formula & system & theory & remark & result \\
\hline
single Re atom on free-standing ML 1T-PtSe$_{2}$ with a top-bottom Se vacancy pair at the shortest possible separation & at the transition state for passing through & r2SCAN+rVV10 & - & deformation energy of the sheet 2.02 eV \\
Re adatom on a free-standing 1H-MoSe$_{2}$ monolayer with a V_Se2 column vacancy (top and bottom Se of the same column missing) & at the transition state for passing through & r2SCAN+rVV10 & - & deformation energy of the sheet 3.35 eV \\
one Zn atom on free-standing monolayer 1H-MoTe2 with one Te vacancy in the upper face & at the transition state for passing through & r2SCAN+rVV10 & - & deformation energy of the sheet 2.99 eV \\
individual Hf atom on a free-standing 1H-MoSe$_{2}$ monolayer in which O occupies one Se site of the upper Se plane & at the transition state for passing through & r2SCAN+rVV10 & the highest hop lies on one face, not in the crossing & deformation energy of the sheet 3.48 eV \\
one Ar atom on a free-standing graphene sheet with a double-vacancy defect & at the transition state for passing through & r2SCAN+rVV10 & bonds of the sheet break open; the top is a crossing of two spin states, not a saddle; the spin crossing may be too high & deformation energy of the sheet 3.68 eV; net spin moment 2 μB \\
one carbon atom on defect-free free-standing single-layer hexagonal BN & at the transition state for passing through & r2SCAN+rVV10 & bonds of the sheet break open & deformation energy of the sheet 7.29 eV; net spin moment 0.00 μB \\